First-principles data

c-BN, substitutional lanthanum on the boron site, defects of charge +2 at 1 × 10²⁰ cm⁻³, no scattering by free electrons or holes / HSE06 (partly with r2SCAN force constants) + T-matrix and Boltzmann transport (remark: the same calculation in r2SCAN missed its lab check on dopants that give free carriers; from a small supercell, whose images affect the defect strongly) / avg. phonon-defect scattering rate (ΔM only, f = 3 THz): 3.8 ns⁻¹ / avg. phonon-defect scattering rate (ΔM only, f = 4 THz): 21 ns⁻¹ / avg. phonon-defect scattering rate (ΔM only, f = 6 THz): 990 ns⁻¹ / avg. phonon-defect scattering rate (ΔM only, f = 8 THz): 200 ns⁻¹ / avg. phonon-defect scattering rate (ΔM only, f = 12 THz): 64 ns⁻¹ / avg. phonon-defect scattering rate (ΔM only, f = 16 THz): 57 ns⁻¹
β-Ga2O3 (space group C2/m), Li on Ga's site, charge +1, spin 3/2, on the Ga site with 4 O at a mean 1.84 Å, about Cs symmetry, nucleus: Ga with 6 O at 1.93 to 2.06 Å, 4.39 Å from the atom with the most spin, mean of 2 alike / HSE06 (remark: the ground state is unsure) / net unpaired spin inside the atomic Voronoi polyhedron: -0.006 electrons / net s-electron spin within the atom's projector augmented-wave sphere: -0.003 electrons / integrated p spin density inside the atomic PAW sphere: -0.006 electrons